Computed values

Within r2SCAN meta-GGA, NiGaSi (nickel gallium silicide) [P4/nmm, #129] is found to have a wavelength of the dip in R(λ) of 580 nm and a reflectance at the dip of 32 %.
Within r2SCAN meta-GGA, the Th-Rh-Ga compound ThRh₂Ga [P6₃/mmc, #194] is found to have an interband ε2 averaged over 800–2500 nm of 36.
Tl2PbMnO6 [R3] was studied in r2SCAN meta-GGA, where its in-plane (ab) electron effective mass equals 0.83 m₀ and its electron effective mass along c equals 0.56 m₀.
Within r2SCAN meta-GGA, the Sr-Rh-Cu compound SrRhCu₂ [Pmmn, #59] is found to have a principal EFG component Vzz at the Cu site of 4.44 ×10²¹ V/m², an electric field gradient asymmetry η at the copper nucleus of 0.16, a Cu NQCC (absolute value) of 23.6 MHz and a highest Cu NQR frequency of 11.9 MHz.
Within r2SCAN+rVV10 shifted to the HSE06 gap, Cs₂NaDyBr₆ (cesium sodium dysprosium bromide) [Fm-3m, #225] is found to have a photon energy at which the direct absorption coefficient reaches 10 μm⁻¹ of 5.87 eV, a direct optical absorption coefficient α at λ = 589 nm of 0.00 per μm and a photovoltaic efficiency limit of a 0.5 μm film from direct optical transitions of 0.0 %.
Within r2SCAN+rVV10, C₁₆H₁₃NO₄S [P-1, #2] is found to have a minimum hydrogen–nitrogen bond distance d_min of 1.02 Å, a minimum carbon–hydrogen bond distance d_min of 1.08 Å, a minimum carbon–oxygen bond distance d_min of 1.21 Å, a minimum C–C interatomic distance of 1.36 Å and a minimum oxygen–sulfur bond distance d_min of 1.43 Å.
Ca5Pd6Sn6 [Im-3m] was studied in r2SCAN meta-GGA, where its calculated bandgap energy equals 0.00 eV.
Within r2SCAN meta-GGA, ScMgHf [P4/nmm] is found to have a CIELAB lightness L* of 83, a colour parameter a* of -1, a b* value of 9 and a C* value in CIELAB color space of 9.
Ba₅Ag₂N (barium silver nitride) [Fmmm, #69] was studied in r2SCAN+rVV10, where its Fermi-level density of states equals 0.71 per eV per atom.
Within r2SCAN meta-GGA, the Cr-Ru-Zn compound CrRu₂Zn [P4/mmm, #123] is found to have a saturation magnetisation μ_0M_s of 0.20 T and a spin polarization at EF of 56 %.
Within r2SCAN meta-GGA, cesium ruthenate(VI) (Cs₂RuO₄) [Pnma, #62] is found to have an elastic stiffness C11 of 45.0 GPa, an elastic stiffness C12 of 15.3 GPa, an elastic stiffness C13 of 15.1 GPa, an elastic stiffness C22 of 34.7 GPa, an elastic stiffness C23 of 15.5 GPa and an elastic stiffness C33 of 36.2 GPa.
CoRu3Ir12 [P4/mmm] was studied in r2SCAN meta-GGA, where its minimum ruthenium–iridium bond distance d_min equals 2.67 Å, its minimum cobalt–iridium bond distance d_min equals 2.69 Å and its minimum Ir–Ir interatomic distance equals 2.69 Å.
copper monoiodide (CuI) [P3m1, #156] was studied in HSE06 hybrid DFT, where its calculated bandgap energy equals 2.95 eV. In experiments on CuI (F-43m), the band gap is 3.1 eV (approximate value).
Within r2SCAN + SOC, Tl₂Mg₃Cl₈ (thallium magnesium chloride) [C2/m, #12] is found to have an energy separation of the spin-split valence bands of 0.00 meV, a spin-splitting parameter α of the valence band of 0.00 eV Å, a spin-orbit-induced spin splitting in the conduction band of 0.00 meV and a linear spin-splitting coefficient of the conduction band of 0.00 eV Å.
Ba2Sc2Sb2S [I4/mmm] was studied in r2SCAN+rVV10, where its average volume per atom equals 30.2 Å³ per atom.
Within r2SCAN meta-GGA, alpha-nitrate of potash [Pnma, #62] is found to have a N NQCC (absolute value) of 0.0082 MHz and a highest N NQR frequency of 0.0081 MHz.
Within r2SCAN meta-GGA, the Sr-Ca-Zn compound Sr₂Ca₂Zn₃ [R-3m, #166] is found to have an average volume per atom of 30.6 Å³ per atom.
NiV₅P₆O₂₄ [P1, #1] was studied in r2SCAN+U, where its depth of the opposite-spin VBM below the overall VBM equals 0.99 eV and its width of the fully spin-polarized energy window above the CBM equals 0.23 eV.
Ti₈Ge₂C₃N₃ [P-3m1, #164] was studied in r2SCAN meta-GGA, where its principal EFG component Vzz at the Ge site equals -20.6 ×10²¹ V/m², its electric field gradient asymmetry η at the germanium nucleus equals 0.00, its Ge NQCC (absolute value) equals 97.4 MHz and its highest Ge NQR frequency equals 16.2 MHz.
Mn2TaGa [Fm-3m] was studied in r2SCAN + SOC, where its spin part of the magnetisation equals 1.02 T.
Zr2Ir3Ga9 [Cmcm] was studied in r2SCAN meta-GGA, where its number of 4p electrons per gallium atom in filled states equals 2.1 and its EF-referenced center of mass of the occupied Ga 4p partial DOS equals -4.78 eV.
Within r2SCAN meta-GGA, Ti3VAl2N2 [P3m1] is found to have an elastic stiffness C11 of 329 GPa, an elastic stiffness C12 of 65.6 GPa, an elastic stiffness C13 of 89.1 GPa, an elastic stiffness C33 of 322 GPa, an elastic stiffness C44 of 141 GPa and an elastic stiffness C14 of 1.9 GPa.
Within r2SCAN meta-GGA, Ce₂UN₄ (cerium uranium nitride) [Pbam, #55] is found to have a formation enthalpy of -1.71 eV atom⁻¹.
Within r2SCAN+rVV10 shifted to the HSE06 gap, MgHg₂CdTe₄ (magnesium mercury cadmium telluride) [I-42m, #121] is found to have a n⊥c (λ = 589 nm) of 3.33 and a refractive index n in the crystallographic c direction at λ = 589 nm of 3.30.
tin hexathiohypodiphosphate (Sn₂P₂S₆) [C2/m, #12] was studied in r2SCAN+rVV10, where its ρ equals 3.21 g/cm³. Experiment gives Sn2P2S6 (monoclinic, second modification) a density of 3.57 g/cm³ (X-ray density).
Within r2SCAN meta-GGA, the Ni-Pd-Al compound Ni₅PdAl₆ [Cmmm, #65] is found to have a bulk modulus of 175 GPa.
C₆H₆LaNO₈S [P-1, #2] was studied in r2SCAN+rVV10, where its elastic stiffness C45 equals -4.9 GPa, its elastic stiffness C46 equals 0.9 GPa and its elastic stiffness C56 equals 0.3 GPa.
the La-Mg-Pt compound La₂MgPt₂ [P4/mbm, #127] was studied in r2SCAN meta-GGA, where its ħω_p equals 3.64 eV, its Fermi velocity vF (rms) equals 4.38 ×10⁵ m/s and its ρλ equals 17.1 ×10⁻¹⁶ Ω m².
BaPuTiO₆ (barium plutonium titanium oxide) [P-31c, #163] was studied in r2SCAN+U, where its average volume per atom equals 16.1 Å³ per atom.
MgTi2MnIr2Al2 [P-4m2] was studied in r2SCAN meta-GGA, where its Mn-projected spin moment magnitude from a calculation with spin-orbit coupling equals 3.73 μB.
the Ca-Ag-Zn compound Ca₂AgZn [P4/mmm, #123] was studied in r2SCAN meta-GGA, where its average Bader volume of Ca equals 15.3 Å3, its average Bader volume of Ag equals 35.3 Å3 and its average Bader volume of Zn equals 33.0 Å3.
Ba₃TeSe₂ [P-3m1, #164] was studied in HSE06 hybrid DFT, where its calculated direct band gap equals 2.74 eV, its calculated SOC-corrected band gap equals 2.16 eV and its calculated direct band gap with SOC equals 2.57 eV.